DFT results

compound	case	method	remark	ε(0/-1) − E$_{VBM}$, In$_{0.5}$Ga$_{0.5}$As [eV]	energy from the 0/-1 defect transition level up to the In$_{0.5}$Ga$_{0.5}$As CBM [eV]	0/-1 trap level above the valence band edge of amorphous Al$_2$O$_3$ [eV]	depth of the (0/-1) defect level below the conduction band edge of amorphous Al$_2$O$_3$ [eV]
a Ga vacancy near the interface of Al2O3 on As-terminated In0.5Ga0.5As(001)	2.4 Å into the In0.5Ga0.5As from interface 2, the lower As-terminated (001) face of In0.5Ga0.5As against Al2O3, at a site bonded to 4 As	HSE	one site in one model; a metastable level; the defect moves or rebonds away from this site; not converged with the cell's size; this method missed its lab check	0.52	0.00	4.10	1.33